Computed values

- Y4FeZn3 (P4/mmm), neutral Zn(Y) (8-fold site), relative to the pure elements, supercell of 32 atoms: PET-OMat-S (machine-learned potential) formation energy E_f 0.67 eV
- Pt4NiCu11 (Fmmm), neutral Pt(Cu) (site 5 of 5), relative to the pure elements, supercell of 32 atoms: PBEsol formation energy E_f 0.17 eV
- Cu2SiTe3 (Cm), neutral Si(Te) (next to 2 Cu and 2 Si), relative to the pure elements, supercell of 30 atoms: PBEsol formation energy E_f 0.87 eV
- Ba2Pd3Ga4Sn (C222), neutral H interstitial, 30-atom cell, from the pure elements: PBEsol formation energy E_f -0.14 eV
- Cd5S2Se3 (I-4m2), neutral S vacancy, 30-atom cell, from the pure elements: LDA (remark: doubtful: it includes the strain energy of another functional's geometry) formation energy E_f 3.21 eV
- Ca2RhPdSn4 (Amm2), neutral Ca(Rh), relative to the pure elements, supercell of 32 atoms: PBEsol formation energy E_f 2.09 eV
- YSc2GaN (P4/mmm), neutral O interstitial, 30-atom cell, from the pure elements: HSE06 (remark: doubtful: it includes the strain energy of another functional's geometry) formation energy E_f -4.18 eV
- Ca3Sn (P63/mmc), neutral Sn(i), 24-atom host supercell, Sn-rich regime: PBEsol formation energy E_f -0.01 eV
- La6SiP2S3 (C2/m), neutral Si(P), relative to the pure elements, supercell of 36 atoms: PET-OMAD-S (machine-learned potential) formation energy E_f 1.92 eV
- PbCdSn2Te4 (P2/m), neutral V(Cd), relative to the pure elements, supercell of 32 atoms: MS1 (remark: doubtful: it includes the strain energy of another functional's geometry) formation energy E_f 0.91 eV
- WMo3Se2Te6 (Cm), neutral Se(Te) (site 4 of 6), relative to the pure elements, supercell of 24 atoms: LDA (remark: doubtful: it includes the strain energy of another functional's geometry) formation energy E_f -0.56 eV
- Ca2LaCu4Ga2 (C2/m), neutral V(Ga), relative to the pure elements, supercell of 27 atoms: TM (remark: doubtful: it includes the strain energy of another functional's geometry) formation energy E_f 2.48 eV